Computed values

Q: What does RPBE give for Th segregated to the coincidence interface between Ir(111) and N-terminated wurtzite AlN(0001̄) (Γ = 1/0.77 atoms/nm², 4:3 interface supercell, twisted by 30°, AlN lattice strained 1% and 1%) (remark: the same calculation in r2SCAN missed its lab check; an idealized interface, with no sites tried inside the AlN)?
A: The solute-induced change in the work of separation per solute atom in the Rice-Wang model, solute on the Ir side after fracture (negative = embrittling) is -2.06 eV.

Q: What does DFT-PBEsol give for polar orthorhombic (Pca21) ZrO₂ with Gd on 12.5% of the cation sites and Nb on 12.5% of the cation sites (stress-free boundary conditions, one quasirandom Zr₂₄Gd₄Nb₄O₆₄ simulation cell, whole-cell polarization switching that swaps polar and spacer layers) (remark: not checked against measurements)?
A: The energy barrier for polarization reversal is 20.9 meV per formula unit, the energy of the switched state relative to the initial state, with the dopant sites unchanged is -7.1 meV per formula unit and the spontaneous polarization P_s (half the switched charge along c) is 52.3 μC cm⁻².

Q: What does scalar-relativistic LDA give for an isolated neutral Cl–Tc atom pair (lowest state found, classical two-body scattering using the repulsive portion of V(R), COM collision energy) (remark: not checked against measurements)?
A: The diffusion cross section at 100 eV is 3.74 Å², the diffusion cross section at 300 eV is 2.35 Å², the diffusion cross section at 1000 eV is 1.22 Å² and the diffusion cross section at 3000 eV is 0.592 Å².

Task: estimate the ωB97M-V/SMD//B3LYP-D4 result for Si-O bond breaking by OH⁻ in the water-solvated Si(CH₃)₂F-OSiH₃ cluster model of a low-permittivity organosilicate (associative pathway, 3 additional explicit waters, etchant concentration 1 mol/L) (remark: this method missed its lab check).
Answer: relative Gibbs energy of the pre-reactive complex (25 °C, separated reactants as zero) 37.8 kJ/mol, activation free energy from the separated reactants to the first transition state (Si–O bond formation) at 25 °C 49.1 kJ/mol, ΔG_IM relative to the sum of the isolated reactants (adduct intermediate, T = 25 °C) 19.4 kJ/mol, Gibbs free energy of TS2 (Si–O bond cleavage) relative to the separated reactants at 25 °C 27.7 kJ/mol and Gibbs free energy of the product complex relative to the separated reactants at 25 °C -4.1 kJ/mol

Task: estimate the r2SCAN molecular dynamics result for one impact of a neutral 25 eV Ar atom on Si(100)-(2×1), with one F on each dimer atom (incident along the normal, on a line that passes 1.31 Å from Si 2.5 Å below the top and 0.63 Å from Si 3.9 Å below the top, slab at 0 K, depths below the host's highest atom, negative above it) (remark: one trajectory, not a mean).
Answer: potential energy change at 37.4 fs 2.15 eV, potential energy change at 43.9 fs 5.01 eV, potential energy change at 54.1 fs 10.13 eV, potential energy change at 69.5 fs 14.09 eV, potential energy change at 215.6 fs 16.86 eV and potential energy change at 377.6 fs 12.73 eV

Q: What does CCSD(T)//ωB97X-D3(BJ) give for the gas-phase dissociation InH(OtBu) → InH + OtBu (remark: not checked against measurements)?
A: The bond dissociation energy at 0 K is 1.98 eV.

Task: estimate the r2SCAN on r2SCAN+rVV10 geometries result for a vacuum-separated Hf₀.₅Zr₀.₅O₂ (100) slab containing 6 cation planes and constructed from the non-centrosymmetric orthorhombic structure (space group Pca2_1) (1 H₂O adsorbed for every 26 Å² of each face, alternately stacked Hf and Zr planes, polar direction parallel to c) (remark: not checked against measurements; sensitive to the arrangement of H).
Answer: vacuum level difference between the polar faces (positive minus negative) -0.21 eV

Task: estimate the CCSD(T)//ωB97X-D3(BJ) result for the gas-phase dissociative electron attachment e⁻ + SnH3(SiMe3) → SnH2(SiMe3) + H⁻ (remark: not checked against measurements).
Answer: thermochemical threshold at 0 K 2.40 eV